Crystal  Space group  Case  Theory  Remark  Result
a-In–Ga–Zn–O with cation ratio In:Ga:Zn = 1:3:2  -  Ga atom (bonded to 4 O; 3.11 Å from the defect) at interstitial H (charge +1; as a hydroxyl; nearest metals Ga at 2.3 Å, Ga at 2.4 Å, Zn at 2.5 Å, Zn at 2.9 Å and Ga at 3.1 Å)  LAK on r2SCAN geometries  such values missed their lab check; a learned potential made the glass; includes a lasting rearrangement of the glass  quadrupole interaction constant C_Q of the ⁷¹Ga nucleus 11.1 MHz
monoclinic ZnGaInO4  P2/m, No. 10  Zn–vacancy complex (Zn_{Ga}–V_{Ga}), ordered cation arrangement, net magnetization 4 μB (q = +2), 3 μB (q = +1)  HSE06  the same atoms are lower as another defect  (+2/+1) thermodynamic transition level above the valence band edge 0.16 eV; (+2/+1) thermodynamic transition level below the conduction band edge 2.86 eV
SiH2(NH2)-H cluster modelling H-rich nitride or polysilazane, with its Si-H bond oxidized by H2O2 in aqueous solution  -  3 additional explicit water molecules, 1 M etchant, stepwise oxidation  ωB97M-V/SMD//B3LYP-D4  this method missed its lab check  electronic energy of the reactant complex relative to the isolated reactants -29.0 kJ/mol; electronic energy ΔE of the addition intermediate referenced to the free reactants -77.3 kJ/mol; relative electronic energy of the product complex (separated reactants set to zero) -511.4 kJ/mol
free-standing 6-cation-layer film of hexagonal P-3m1 La2O3 with (01-11) faces  -  (2×1) cell, 1 × (O replaced by 2 Cl) on each face per 55 Å² cell, indexed on a 3.9 × 3.9 × 6.1 Å cell  r2SCAN+rVV10  not checked against measurements  ⟨d_M–Cl⟩ for surface μ_2-Cl 2.87 Å; average q_Bader of surface Cl bound to 2 cations -0.76 e; ⟨d_M–Cl⟩ for surface μ_3-Cl 2.97 Å; average q_Bader of surface Cl bound to 3 cations -0.77 e; ⟨d_M–O⟩ for surface μ_3-O 2.36 Å; average q_Bader of surface O bound to 3 cations -1.35 e
gaseous Cu(NH2)(acac)  -  name: (acetylacetonato)(amido)copper  binary-encounter-Bethe (BEB) theory on G0W0 levels//ωB97X-D3(BJ)  not checked against measurements  total EI cross section (10 eV) 0.305 Å²; total EI cross section (12 eV) 1.10 Å²; total EI cross section (15 eV) 2.81 Å²; total EI cross section (20 eV) 6.94 Å²; total EI cross section (30 eV) 13.3 Å²; total EI cross section (50 eV) 19.3 Å²
wurtzite GaN  -  Fe–Sc complex (Fe_{Ga}–Sc_{Ga}), charge +1, spin 2, about C1 symmetry, nucleus: Sc with 4 N at 2.04 to 2.13 Å, part of the defect, 3.2 Å from the atom with the most spin  r2SCAN on HSE06 geometries  -  net unpaired spin inside the atomic Voronoi polyhedron 0.008 electrons
the reaction CH2CHCHC* → CHCHCHC* + H* on Al/Cu-terminated η2-CuAl(001) (axes b < c < a)  -  -  harmonic transition-state theory on optB88-vdW//rev-vdW-DF2  the same calculation in rev-vdW-DF2 missed its lab check on barriers  log10(k_f/s⁻¹) at 200 °C 3.9; log10(k_f/s⁻¹) at 300 °C 5.4; log10(k_f/s⁻¹) at 400 °C 6.5; log10(k_rev/s⁻¹) at 300 °C, per site at unit coverages 7.2
a single Ge adatom on Si(100)-(2×1), with one Cl on each dimer atom  -  -  r2SCAN+rVV10  not checked against measurements; a lower site may have been missed; the adatom is metastable, as it's lower once it enters or rearranges the surface  energy change on adsorbing an isolated atom on the surface (negative if bound) -1.721 eV
clean α-Al2O3(0001)  -  C atom (bonded to 3 H and N) of intact adsorbed HNEtMe, at a coverage of 0.73/nm²  HSE06 ΔSCF on r2SCAN+rVV10 geometries  not checked against measurements  core-level C 1s binding-energy shift (relative to C bonded to 3 H and N in gaseous HNEtMe) 0.22 eV
Si on Ga's site with added H near the interface of Al2O3 on GaN(0001)  -  6.1 Å from the Al2O3/Ga-face GaN(0001) interface (interface 1), on the GaN side  r2SCAN  one site in one model; a metastable level in HSE06; the passivant doesn't stay bonded at the defect; the same calculation in HSE06 missed its lab check  thermodynamic charge transition level ε(+1/0) referenced to the GaN valence band maximum 0.88 eV
clean (100) surface of TiN  -  one impact of a neutral 50 eV Ar atom, incident perpendicular to a 0 K slab, targeted 0.1 Å from the middle of the widest opening between the top atoms, undeflected path passing 1.40 Å from one top N atom and 1.58 Å from another, depths positive below and negative above the uppermost host atom  r2SCAN molecular dynamics  one trajectory, not a mean  increase in potential energy at t = 438.8 fs 11.20 eV
amorphous SiO2 of ordinary density, built by bond switching  -  one HCl molecule, at one cell's bottleneck, in a ring of 7 Si and 7 O atoms, centred 2.27 Å from the nearest atom of the undisturbed glass, closest contact H to O 1.92 Å  transition-state theory on r2SCAN+rVV10  not checked against measurements; the glass is a bond-switching model; may hold only below about 10^5 Pa; the top is approximate, as no saddle converged; uncertain by an order of magnitude or more; a real film may be far more permeable  common logarithm of that cell's permeation coefficient in mol/(m s Pa) for a dilute gas at 25 °C -33.5
m-ZrO2 (001) slab in vacuum (P21/c, 6 cation layers)  -  2×1 cell, bare, doped with 1 N for O and 1 F for O per 54 Å² cell, dopants in the second cation layer  r2SCAN+rVV10  not checked against measurements  solution energy of N taking up HF and NH3 and giving off H2O 1.777 eV per N; Δ(E_vac,near − E_vac,far) on doping (faces near to and far from the dopants) -0.01 eV
T-phase (P4mm) PbZr0.5Ti0.5O3 (001) layer between two grounded Au (001) contacts  -  17 cation planes thick, ending in PbO, ordered alloy, fcc Au strained to fit the film, abrupt single-domain model, planes counted from the interface that the polarization points away from  r2SCAN+rVV10  not checked against measurements  DOS at the Fermi level in cation layer 13 3.4e-05 per eV per cation; DOS at the Fermi level in cation layer 14 0.00057 per eV per cation; DOS at the Fermi level in cation layer 15 0.0023 per eV per cation; DOS at the Fermi level in cation layer 16 0.014 per eV per cation; DOS at the Fermi level in cation layer 17 0.074 per eV per cation
decomposition of adsorbed IrO(CH2CHCHCH2) to adsorbed IrO and adsorbed CH2CHCHCH2 on the Ir(100) surface  -  -  rev-vdW-DF2  this method missed its lab check; the surface itself rearranges; only an estimate, as no saddle converged  E_a from the adsorbed reactant 1.02 eV
a-In–Ga–Zn–O with cation ratio In:Ga:Zn = 1:1:4  -  O atom (bonded to 3 In and 1 Zn; 3.11 Å from the defect) at an O vacancy with one H 4.2 Å away (charge -1; as H on metal; the missing O was bonded to 4 Zn; the metals nearest to the vacant site are Zn at 1.5 Å, Zn at 1.7 Å, In at 2.1 Å, Zn at 2.7 Å and Zn at 3.3 Å)  r2SCAN  not checked against measurements; a learned potential made the glass; it may ionize in a larger cell; metals trap two of the electrons, and in HSE06 such forms are almost never as stable as charge +1; without the cell's charged background, about 0.2 eV higher per unit of positive charge; with the core hole its sign may differ  O 1s BE shift (initial state only) vs. mean O BE of the defect-free film -0.19 eV; initial-state O 1s core-level binding energy shift relative to the same atom in the defect-free structure -0.07 eV
an Al vacancy near the interface of Si3N4 on the polar faces of Al0.25Ga0.75N  -  3.9 Å into the Al0.25Ga0.75N from interface 2, the N face, (000-1), of Al0.25Ga0.75N against Si3N4, at a site bonded to 4 N  r2SCAN  one site in one model; shallow levels aren't counted; a nearby site is lower; a lower state of another sort isn't counted; the defect moves or rebonds away from this site  stable defect charge at E_F − E_V = 0, with E_V that of Al0.25Ga0.75N 3 e; charge state with the lowest formation energy for E_F at the CBM of Al0.25Ga0.75N -3 e
a-In–Ga–Zn–O with cation ratio In:Ga:Zn = 10:1:1  -  O atom (bonded to 3 In and 1 Ga at 1.89 to 2.51 Å), pristine structure from quench run 5  HSE06 on r2SCAN geometries  such values missed their lab check; a learned potential made the glass  ¹⁷O quadrupolar coupling constant C_Q -1.48 MHz
amorphous Ga-Zn-O with Ga:Zn = 1:5  -  O atom (bonded to 1 Ga and 2 Zn at 1.82 to 1.96 Å) (the lower in coupling of 2 such), pristine structure from quench run 7  HSE06 on r2SCAN geometries  such values missed their lab check; a learned potential made the glass  ¹⁷O quadrupolar coupling constant C_Q 5.20 MHz
reaction H2* + Cl* → HCl* + H* on Si-terminated MnP-type RhSi(011) (axes b < a < c) precovered with 8.8 Cl per nm²  -  supercell area of 1.58 nm²  rev-vdW-DF2  not checked against measurements  ΔE of reaction with adsorbates at infinite separation 0.04 eV
a-In–Ga–Zn–O with cation ratio In:Ga:Zn = 2:3:1  -  O atom (bonded to 2 Ga and 1 Zn; 2.57 Å from the defect) at an O vacancy with one H 3.9 Å away (charge -1; as H on metal; the missing O was bonded to 1 In, 2 Ga and 1 Zn; the metals nearest to the vacant site are Zn at 1.5 Å, Ga at 1.8 Å, Ga at 2.1 Å, Zn at 2.6 Å and In at 3.6 Å)  LAK on r2SCAN geometries  such values missed their lab check; a learned potential made the glass; metals trap two of the electrons, and in HSE06 such forms are almost never as stable as charge +1; the sign means little, as η is near 1  ¹⁷O quadrupolar coupling constant C_Q 2.99 MHz
N_O near the a-HfO2/a-In3GaZn2O8 interface  -  site in the amorphous HfO2 film, 0.5 Å off interface 1, bonds to 2 hafnium, 1 indium and 1 zinc  r2SCAN  one site in one model; includes a wider rearrangement of the stack; the same calculation in HSE06 missed its lab check  effective correlation energy U_eff at charge state 0 -0.46 eV
substitutional W on the Hf site near the interface of amorphous HfO2 on monolayer WSe2  -  interface 1, depth 1.8 Å into a-HfO2, 5 oxygen neighbors  HSE06+D3(BJ)  one site in one model  net spin moment, q = +2 0.00 Bohr magnetons; W–O bond length, the shortest bond of the W atom, in charge state +2 1.821 Å; IAO charge of the W atom, charge state +2 1.99 e
LiF(100) slab  -  ligand transfer F* + BF2Cl → Cl* + BF3, which hands Cl to a top Li atom (originally bonded to 5 F), 1.18 nm² supercell  rev-vdW-DF2//r2SCAN+rVV10  not checked against measurements; the product has a lower form  E_rxn, isolated reactants to isolated products 1.24 eV; ΔE_des of the gaseous product 0.73 eV